Crystal & Space group & System & Functional & Remark & Result \\
\hline
Co diffusion along the Σ5 (310)[001] symmetric tilt grain boundary in fcc Cu & - & - & RPBE & the same calculation in r2SCAN missed its lab check & migration barrier of the pair of substitutional Co and a vacancy on Cu sites (along [001]) 0.55 eV; migration barrier of the pair of substitutional Co and a vacancy on Cu sites (along [1-30]) 0.71 eV; migration barrier of the Co interstitial or interstitialcy (along [001]) 0.41 eV; migration barrier of the Co interstitial or interstitialcy (along [1-30]) 0.81 eV \\
α-trisilicon tetranitride & - & rhenium atom occupying a silicon lattice site, at the 6c position, 4 × N at ⟨d⟩ = 1.74 Å & r2SCAN & - & Bader charge of the Re atom (defect charge -4) 0.74 e \\
ordered GeSe$_{0.25}$S$_{0.75}$ & P$\bar{1}$, No. 2 & molybdenum atom occupying a germanium lattice site, chemically ordered alloy, 2i site, 3 S neighbors, mean bond length 2.44 Å & DD-RSH-CAM & - & emission width at 300 K (hole capture at charge 0) 0.28 eV \\
amorphous InGaZnO_x (In/Ga/Zn molar ratio 3/1/2) & - & In atom (bonded to 6 O; 3.91 Å from the defect) at an O vacancy (charge +2; the missing O was bonded to 2 In, 1 Ga and 1 Zn; nearest metals In at 2.0 Å, Ga at 2.1 Å, In at 2.6 Å, Zn at 2.8 Å and Zn at 3.2 Å) & HSE06 on r2SCAN geometries & such values missed their lab check, which had only other elements; a learned potential made the glass; includes a lasting rearrangement of the glass & quadrupole coupling C_Q of ¹¹⁵In 125 MHz \\
Si(110) covered with hydrogen except at the reacting site & - & band of the Si-H stretch of SiH bonded to Ge and two Si (one mode per cell) at the reacting site after the step PH3(g) → PH2* + H* (at two bonded surface atoms (bare Ge and bare Ge)), slab model with a cell area of 1.3 nm² & r2SCAN+rVV10 & not checked against measurements; the product may have lower forms & infrared intensity (per cell, field normal to the surface) 6.8 km/mol \\
clean Ir(111) & - & band of the rock of CH3 bonded to C (the 3rd highest in wavenumber of 3 such; 4 modes per cell) at the reacting site after the step ZnEt2 → ZnEt* + Et*, slab model with a cell area of 1.0 nm² & r2SCAN+rVV10 & noisy force constants; the product may have lower forms & share of the named motion in the band 55 % \\
hydrogen interstitial defect in amorphous In-Ga-Zn oxide of metal composition In:Ga:Zn = 1:1:2 & - & averaged over 6 sites with Ga1Zn1 surroundings & HSE06 & a learned potential made the glass; probably too shallow; leaves out levels buried in the valence band & filled Kohn-Sham level of H relative to the conduction band minimum (charge -1) -2.00 eV \\
amorphous InGaZnO$_4$ surface at a coverage of 6.9 OH per nm² & - & surface O atom (bonded to Zn and Ga, and to Ta of the adsorbate; 0.6 Å below the adsorbate-free surface's top heavy atom) beside the adsorbed product of the step O-H* + Ta(NtBu)(NEt2)3 → O-Ta(NtBu)(NEt2)2* + HNEt2, surface coverage 0.86 nm⁻² & r2SCAN+rVV10 & one small patch, and a learned potential made the glass; the surface is metastable, as it has a lower form; the product may have lower forms & bond length O-Zn 1.88 Å; bond length O-Ga 1.93 Å; bond length O-Ta (to the adsorbate) 2.08 Å \\
non-crystalline In-Ga oxide of metal composition In:Ga = 1:5 & - & O atom (bonded to 1 In and 2 Ga; 3.39 Å from the defect) at an O vacancy (charge +2; the missing O was bonded to 2 In and 2 Ga; nearest metals Ga at 1.7 Å, Ga at 2.2 Å, In at 2.5 Å, In at 2.9 Å and Ga at 3.1 Å) & LAK on r2SCAN geometries & such values missed their lab check; a learned potential made the glass; includes a lasting rearrangement of the glass; the sign means little, as η is near 1 & quadrupole coupling C_Q of ¹⁷O 2.97 MHz \\
gaseous InMeBr & - & name: bromo(methyl)indium & binary-encounter-Bethe (BEB) theory on G0W0 levels//ωB97X-D3(BJ) & this method missed its lab check & peak total electron-impact ionization cross section 12.4 Å² \\
cubic Sc2O3 & Ia-3 & Li on Sc's site, on the 8a site with 6 O neighbours at a mean 2.12 Å & DD-RSH-CAM & - & zero phonon line (electron capture at charge -1) 5.08 eV; relaxation energy (electron capture at charge -1) 1.42 eV; mean phonon energy (electron capture at charge -1) 61 meV; lower bound on the Huang Rhys factor (electron capture at charge -1) 23.3; classical barrier to nonradiative capture (electron capture at charge -1) 2.35 eV; emission peak if radiative (electron capture at charge -1) 3.66 eV \\
perovskite-phase SrTiO$_3$ with Pb occupying 2 of the Sr sites in 8 formula units & - & one SQS realization, stress-free, space group Pm, pseudocubic lattice axes a ≤ b ≤ c, monodomain at 0 K, mechanically clamped & LDA & the same calculation in r2SCAN+rVV10 missed its lab check; a very soft mode makes the permittivity uncertain along one axis; the cell is polar, so this may be a frozen ferroelectric's response; omits the quantum motion that keeps real SrTiO3 non-polar & mean static permittivity 408; static permittivity along a 840; static permittivity along b 240; static permittivity along c 147 \\
non-crystalline In-Zn oxide of metal composition In:Zn = 1:2 & - & O atom (neighbours Zn at 2.02 Å (which has 5 O), Zn at 2.13 Å (5 O), In at 2.17 Å (5 O), In at 2.19 Å (5 O); 2.45 Å from the defect) at an O vacancy (charge 0; the missing O was bonded to 2 In and 3 Zn; nearest metals Zn at 2.0 Å, In at 2.0 Å, Zn at 2.1 Å, In at 2.2 Å and Zn at 2.5 Å), 1 eV smearing, energy calibration from the experimental ZnO peak position & r2SCAN with a full core hole & such values missed their lab check; a learned potential made the glass; it may ionize in a larger cell & onset of the O K-edge absorption (where the cross-section reaches 0.25 Mb) 531.35 eV; centroid of the O K-edge absorption (over 528 to 548 eV) 538.52 eV; peak energy of the O K-edge absorption (1st of 2 peaks) 533.4 eV; peak energy of the O K-edge absorption (2nd of 2 peaks) 541.2 eV \\
a 2-atom Pd cluster on bare wurtzite ZnO(10-10) & - & lowest form found, unreacted with the surface & PBEsol & the same calculation in r2SCAN+rVV10 missed its lab check & binding energy per atom against isolated adatoms (positive if bound) 0.32 eV; energy to detach one atom as an isolated adatom 0.63 eV; energy per atom relative to the bulk metal 2.06 eV; binding energy per atom against free atoms (positive if bound) 2.38 eV \\
an N vacancy near the interface of Si3N4 on Si(111) & - & 1.2 Å into the amorphous Si3N4 from interface 1, at a site bonded to 3 Si & HSE06 & one site in one model; one charge is only metastable; the defect moves or rebonds away from this site; this method missed its lab check & transition level above valence band of Si (+1/0) 1.73 eV; transition level below conduction band of Si (+1/0) -0.60 eV; transition level above valence band of amorphous Si3N4 (+1/0) 3.22 eV; transition level below conduction band of amorphous Si3N4 (+1/0) 1.23 eV \\
Al–N bond cleavage in AlCl₂(H₂O)-NHAl(OH)₂(H₂O) (a cluster model of AlN) by HF in aqueous solution & - & microsolvated by 3 extra waters, 1 mol/L etchant, metal binds the entering ligand first & PBE0-D3(BJ)/SMD//B3LYP-D4 & this method missed its lab check; the change with temperature is unreliable; the metal has fewer neighbors than in many solids, so may react far more easily than its film; the metal may hold too few waters; ωB97M-V's barriers on metals are below measured ones; forms with a further bridge, which can be much lower, were left out & log10 of the Eyring rate per bond in s⁻¹ (80 °C, 1 mol/L of etchant) 5.6 \\